Computed values

Ir in Fm-3m, Hf on Ir's site at the coherent twin boundary on (111) / PBEsol on r2SCAN geometries (remark: not checked against measurements; the reference site may not be converged) / segregation energy at the site closest to the fault plane (negative = bound) -0.106 eV / segregation energy at the lowest-energy site near the fault (negative = bound) -0.168 eV
O in place of one Al atom in the top plane of the Al-terminated NiAl(100) surface, O relaxes off the site / BEEF-vdW on rescaled rev-vdW-DF2 geometries (remark: the same calculation in rev-vdW-DF2 missed its lab check on pure metals; metastable, as the impurity lies over 1 eV lower away from the site) / energy of the impurity at this site relative to the same kind of site 5.7 Å deep (negative means more stable here) -2.70 eV
Si in Fd3̄m, cubic, Au in an interstitial site at the intrinsic (111) stacking fault, charge +1 / r2SCAN (VASP) (remark: not checked against measurements) / E_seg at the most favorable fault site, negative for attraction to the fault -0.310 eV
CSi in F4̄3m, cubic, Ti_Si at the ISF on the (111) plane, charge 0 / r2SCAN (VASP) (remark: not checked against measurements) / segregation energy at the site closest to the fault plane (negative = bound) -0.096 eV / segregation energy at the lowest-energy site near the fault (negative = bound) -0.100 eV / change in the fault energy per 1% of sites (of the Si sites, estimated for a dilute random solution) -2.9 mJ/m²